First-principles data

* Sb2Te3 in R-3m, tetradymite structure, in shear on (0001) along [2-1-10], other stresses relaxed: r2SCAN+rVV10 shortest Sb-Te distance (among the unstrained crystal's neighbours, at the highest stress) 3 Å, longest Sb-Te distance (among the unstrained crystal's neighbours, at the highest stress) 3.17 Å